Simulation summary

[ωB97X-D3(BJ)] reactant complex of the gas-phase protolysis Sc(N(CH3)2)3 + HCOOH → Sc(N(CH3)2)2(HCOO) + HN(CH3)2, singlet: H–N distance (bond formed in the reaction) = 3.64 angstrom, Mayer bond order of the H–N bond formed in the reaction = 0.00
[ωB97X-D3(BJ)] product complex of the gas-phase protolysis Mo(N(CH3)2)4 + HCOOH → Mo(N(CH3)2)3(HCOO) + HN(CH3)2, singlet: H–N distance (bond formed in the reaction) = 1.02 angstrom, Mayer bond order of the H–N bond formed in the reaction = 0.93